DFT results

Within HSE06 hybrid DFT, Ir₂CoAl [No. 156] is found to have an average DOS within approximately ±0.2 eV of the Fermi level of 0.393 states/eV per atom and a degree of spin polarisation around EF of 13.03 %.